Calculations on the intermetallic Au5Zn2(0 0 1) surface (space group No. 15) (7.3 Å thin film) with r2SCAN yield a surface energy per unit area of 0.86 J m⁻².
Calculations on the intermetallic ScAuIn(10-10) surface (space group No. 194) (12.4 Å thin film) with SOGGA yield a density of states within about 0.2 eV of the Fermi energy of 0.630 states/eV per atom.
Calculations on Np2 O1 S1 (space group No. 123) with LDA+U yield a magnetic moment of 2.17 Bohr magnetons per atom.
Calculations on ordered Cu2MgSi0.5Ge0.5Se2S2 (space group No. 38) with SCAN (remark: doubtful: it includes the strain energy of another functional's geometry) yield a formation enthalpy of -0.68 eV/atom.